Computed values

r²SCAN gives SnTi₂O₆ in P4₂/mnm, No. 136 a crystallographic density Dx of 5.22 g/cm3, an E_compound − E_competing phases of 39 meV per atom and a crystal binding energy relative to isolated atoms of 6.10 eV atom⁻¹.
r²SCAN predicts that Sc5Ru6Sn in Cmmm has a crystallographic density Dx of 8.08 g/cm3, an E_compound − E_competing phases of 7 meV per atom, a crystal binding energy relative to isolated atoms of 5.64 eV atom⁻¹ and a density of states at the Fermi energy of 0.74 per eV per atom.
r2SCAN+rVV10 gives Hf₅ScN₅ in C2/m, No. 12 a crystallographic density Dx of 12.21 g/cm3, an E_compound − E_competing phases of 31 meV per atom, a crystal binding energy relative to isolated atoms of 7.50 eV atom⁻¹ and a density of states at the Fermi energy of 0.34 per eV per atom.
r²SCAN gives Al₂YbGe₂ in P3̄m1, No. 164 a crystallographic density Dx of 5.94 g/cm3, an E_compound − E_competing phases of -97 meV per atom, a crystal binding energy relative to isolated atoms of 3.89 eV atom⁻¹ and a density of states at the Fermi energy of 0.36 per eV per atom.
r2SCAN+rVV10 gives Ga₃CuAs₂Te₂ in P4̄m2, No. 115 a crystallographic density Dx of 5.71 g/cm3, an E_compound − E_competing phases of 16 meV per atom and a crystal binding energy relative to isolated atoms of 3.41 eV atom⁻¹.
r²SCAN predicts that Ni₂Si₃ in P6₃/mmc, No. 194 has a crystallographic density Dx of 5.22 g/cm3, an E_compound − E_competing phases of 15 meV per atom, a crystal binding energy relative to isolated atoms of 5.05 eV atom⁻¹ and a density of states at the Fermi energy of 0.27 per eV per atom.
r2SCAN+rVV10 gives SnBaLi₂Te₄ in I4̄2m, No. 121 a crystallographic density Dx of 4.85 g/cm3, an E_compound − E_competing phases of 2 meV per atom and a crystal binding energy relative to isolated atoms of 3.41 eV atom⁻¹.
PBEsol predicts that NbHfB₃ in Cmcm, No. 63 has a crystallographic density Dx of 9.78 g/cm3, an E_compound − E_competing phases of 11 meV per atom and a density of states at the Fermi energy of 0.14 per eV per atom.